Computed values

## otherwise clean Si(001)-2×1, reaction GeH3* → GeH2* + H* (decomposition of an adsorbed fragment; the group's H moves to a surface Si atom that is three or more bonds from its site, and its Ge atom bonds to a surface Si atom that is two bonds from its site) at the two atoms of one dimer (Si-GeH3 and Si-H), 2.36 nm² cell
transition-state theory on rev-vdW-DF2//r2SCAN+rVV10 results
remark: r2SCAN+rVV10 missed its lab check on barriers; a lower path may exist; its electronic state is in doubt; the path was followed in a higher electronic state
base-10 logarithm of the barrier-crossing rate constant in s⁻¹ at 400 °C: 7.4
base-10 logarithm of the barrier-crossing rate constant in s⁻¹ at 600 °C: 8.6
base-10 logarithm of the barrier-crossing rate constant in s⁻¹ at 800 °C: 9.4
base-10 logarithm of the barrier-crossing rate constant in s⁻¹ at 1000 °C: 10.0

## hydroxylated α-cristobalite SiO2(101) with 4.9 single silanols per nm², reaction O-Hf(NEtMe)(OH)2* + H2O → O-Hf(OH)3* + HNEtMe (co-reactant's ligand exchange; following O-H* + Hf(NEtMe)4 → O-Hf(NEtMe)3* + HNEtMe and then O-Hf(NEtMe)3* + H2O → O-Hf(NEtMe)2(OH)* + HNEtMe and then O-Hf(NEtMe)2(OH)* + H2O → O-Hf(NEtMe)(OH)2* + HNEtMe; the grafted Hf is bonded to one O and one OH of the surface), lateral cell area of 1.63 nm²
transition-state theory on r2SCAN+rVV10 results
remark: this method missed its lab check on barriers
lg(k/s⁻¹), adsorbed state → TS, at 100 °C: 11.1
lg(k/s⁻¹), adsorbed state → TS, at 200 °C: 11.3
lg(k/s⁻¹), adsorbed state → TS, at 300 °C: 11.4
lg(k/s⁻¹), adsorbed state → TS, at 400 °C: 11.5

## clean Si(001)-(2×1) apart from the reaction site, reaction SiH2* → SiH* + H* (decomposition of an adsorbed fragment; the group's H moves to a surface Si atom that is two bonds from its site) bridging the two atoms of one dimer (Ge and Ge), lateral cell area of 2.36 nm²
transition-state theory on rev-vdW-DF2//r2SCAN+rVV10 results
remark: r2SCAN+rVV10 missed its lab check on barriers; the path was followed in a higher electronic state
base-10 logarithm of the barrier-crossing rate constant in s⁻¹ at 400 °C: 6.7
base-10 logarithm of the barrier-crossing rate constant in s⁻¹ at 600 °C: 8.1
base-10 logarithm of the barrier-crossing rate constant in s⁻¹ at 800 °C: 9.0
base-10 logarithm of the barrier-crossing rate constant in s⁻¹ at 1000 °C: 9.6